Computed values

Crystal & Space group & System & Functional & Remark & Result \\
\hline
4H-silicon carbide & - & F-Ge pair (F_C–Ge_Si), 4H polytype, charge -1, C1 symmetry, atom: the defect's F, with 1 Si as neighbours & RPBE at r2SCAN's lattice & - & highest single-atom vibrational wavenumber with all other atoms frozen 539 cm⁻¹ \\
bixbyite yttrium oxide & - & Ge-H pair (Ge_Y–H_i), charge 0, C1 symmetry, atom: the defect's H, with 1 O and 2 Y as neighbours & r2SCAN meta-GGA & - & highest single-atom vibrational wavenumber with all other atoms frozen 2860 cm⁻¹; Einstein-oscillator wavenumber ν̃_E for one atom vibrating along its second-stiffest axis in an otherwise rigid lattice 880 cm⁻¹; Einstein wavenumber along the softest principal axis (all other atoms fixed) 722 cm⁻¹ \\
wurtzite aluminum nitride & - & Si-vacancy pair (Si_Al–V_Al), charge -2, C1 symmetry, atom: the defect's Si, with 4 N as neighbours & r2SCAN meta-GGA & - & highest single-atom vibrational wavenumber with all other atoms frozen 638 cm⁻¹; Einstein-oscillator wavenumber ν̃_E for one atom vibrating along its second-stiffest axis in an otherwise rigid lattice 526 cm⁻¹; Einstein wavenumber along the softest principal axis (all other atoms fixed) 504 cm⁻¹ \\
theta-alumina & - & Ga-Si pair (Ga_Al–Si_Al), charge +1, C1 symmetry, atom: the defect's Si, with 4 O as neighbours & HSE06 at r2SCAN's lattice & - & highest single-atom vibrational wavenumber with all other atoms frozen 688 cm⁻¹ \\
hexagonal lanthanum oxide & No. 164 & N-vacancy pair (N_O–V_O), charge -1, at a 4-fold site of O and a 6-fold site of O, Cs symmetry, atom: the defect's N, with 4 La as neighbours & PBEsol at r2SCAN's lattice & - & highest single-atom vibrational wavenumber with all other atoms frozen 470 cm⁻¹ \\
HZO & No. 7 & N-Y pair (N_O–Y_Zr), polar orthorhombic phase, Hf and Zr in alternate (001) planes, charge +2, at a 3-fold site of O, C1 symmetry, atom: the defect's N, with 2 O and 2 Hf as neighbours & r2SCAN meta-GGA & the structure may be metastable in r2SCAN & highest single-atom vibrational wavenumber with all other atoms frozen 809 cm⁻¹; Einstein-oscillator wavenumber ν̃_E for one atom vibrating along its second-stiffest axis in an otherwise rigid lattice 575 cm⁻¹; Einstein wavenumber along the softest principal axis (all other atoms fixed) 544 cm⁻¹ \\